Calculated properties

[HSE] V_O + S near the interface of o-Hf0.5Zr0.5O2(100) on amorphous SiO2, orthorhombic Hf0.5Zr0.5O2 side, distance to interface 1 = 0.3 Å (remark: one site in one model; a metastable level; the defect moves or rebonds away from this site; includes a wider rearrangement of the stack; its depth differs with its charge; this method missed its lab check): ε(+4/+3) − E_VBM (orthorhombic Hf0.5Zr0.5O2) = 3.52 eV
[r²SCAN] O vacancy near the o-Hf0.5Zr0.5O2(100)/a-Al2O3 interface, at a depth of 2.9 Å in amorphous Al2O3 from interface 2, 3-fold coordinated by Al (remark: one site in one model; the glass itself may hold the carrier; a lower structure may be missing; the same calculation in HSE06 missed its lab check): ε(+2/0) − E_VBM (orthorhombic Hf0.5Zr0.5O2) = 4.07 eV